Calculated properties

According to r2SCAN, a manganese substitutional on nickel (MnNi) in B<sub>2</sub>NiTi<sub>2</sub> [P4/mbm] (1/8 substitution) has an energy of substitution of 0.25 eV.
At the HSE06 level, a tin substitutional on antimony (SnSb) (site 3 of 3) in Mo<sub>2</sub>Sb<sub>3</sub> [C2/m] (1/18 substitution) (remark: doubtful: it includes the strain energy of another functional's geometry) shows an energy of substitution of 0.15 eV.
According to optB86b-vdW, Cd substituting for Bi in GeBi2Te4 [R-3m] (1 in 8) (remark: doubtful: it includes the strain energy of another functional's geometry) has an energy of substitution of 0.34 eV.
According to SCAN, a gallium substitutional on aluminum (GaAl) in Al<sub>2</sub>CTa<sub>3</sub> [P4<sub>1</sub>32] (1/8 substitution) (remark: doubtful: it includes the strain energy of another functional's geometry) has an energy of substitution of 0.01 eV.
At the r2SCAN level, a nitrogen substitutional on oxygen (NO) (site 1 of 4) in MgNiO<sub>7</sub>P<sub>2</sub> [C2] (1/21 substitution) shows an energy of substitution of 4.47 eV.
According to r²SCAN+D3(BJ), a mercury substitutional on zinc (HgZn) in Ba<sub>2</sub>Bi<sub>2</sub>Zn [C2/c] (1/6 substitution) has an energy of substitution of 0.21 eV.
According to PBEsol, Cu substituting for Al (6-fold site) in sillimanite (Al2SiO5) [Pnma] (1 in 8) has an energy of substitution of 7.55 eV.
According to PBEsol, a ruthenium substitutional on iridium (Ru<sub>Ir</sub>) in IrNiV<sub>6</sub> [Pm-3] (1/4 substitution) has an energy of substitution of 0.88 eV.
According to r2SCAN, a lead substitutional on lithium (PbLi) (site 2 of 2) in AlGa<sub>2</sub>Li<sub>3</sub>O<sub>6</sub> [C2/m] (1/12 substitution) has an energy of substitution of 8.60 eV.
According to TM, an iodine substitutional on sulfur (IS) in dihafnium sulfide [P6<sub>3</sub>/mmc] (1/8 substitution) (remark: doubtful: it includes the strain energy of another functional's geometry) has an energy of substitution of 3.68 eV.
At the rVV10 level, an aluminum substitutional on carbon (AlC) (site 3 of 4) in AgC<sub>4</sub>NH<sub>3</sub>I [P-1] (1/16 substitution) shows an energy of substitution of 1.59 eV.
According to BEEF-vdW, an iodine substitutional on bromine (IBr) in Ag<sub>3</sub>Br<sub>2</sub>Cl<sub>2</sub> [P-1] (1/10 substitution) (remark: doubtful: it includes the strain energy of another functional's geometry) has an energy of substitution of 0.19 eV.